Calculated properties

- monoclinic Bi1 Cu1 Li4 O6 in No. 5: DFT (r2SCAN) mean electron effective mass 11.00 electron masses
- tetragonal B1 Pt5 Sc1 in No. 123: DFT (r2SCAN) states at the Fermi level 0.47 per eV per atom
- monoclinic Br6 Cd1 K1 V1 in No. 15: hybrid DFT (HSE06) calculated least direct gap 2.73 eV
- La2AgAl2 in C2/m: DFT (r2SCAN) mean Bader basin volume (La) 26.2 Å³, mean Bader basin volume (Ag) 28.2 Å³, mean Bader basin volume (Al) 25.2 Å³
- monoclinic Mg1 Pt2 Si2 in No. 12: DFT (r2SCAN) bulk modulus 147 GPa
- trigonal Ac1 Fe1 O6 Sb1 in No. 163: r²SCAN+U hole mass (in the ab plane) 3.0 m_e, hole mass (along c) 2.0 m_e
- trigonal Cr1 H6 K2 Li1 in No. 164: r²SCAN shifted to the HSE06 gap refractive index at long wavelengths 1.66, electronic permittivity 2.76, refractive index at 589 nm 1.70, birefringence at long wavelengths 0.053, birefringence at 589 nm 0.060, Abbe number 28
- triclinic C34H22N6O14Zn4 in No. 2: r²SCAN+rVV10 volume 10 Å³ per atom
- tetragonal Al5 Fe1 Zr1 in No. 123: DFT (r2SCAN) colour CIELAB (L*) 75, colour CIELAB (a*) -1, colour CIELAB (b*) 2, colour CIELAB (C*) 2
- Li3PdF6 in R-3: hybrid DFT (HSE06) calculated least direct gap 2.17 eV
- Ho5Ni2Bi in I4/mcm: DFT (r2SCAN) elastic constant (C11) 89.0 GPa, elastic constant (C12) 58.3 GPa, elastic constant (C13) 54.7 GPa, elastic constant (C33) 76.2 GPa, elastic constant (C44) 36.0 GPa, elastic constant (C66) 22.0 GPa
- tetragonal Au1 Cu1 Sb1 in No. 129: DFT (r2SCAN) reflectance (450 nm) 67 %, reflectance (550 nm) 69 %, reflectance (633 nm) 70 %, reflectance (650 nm) 69 %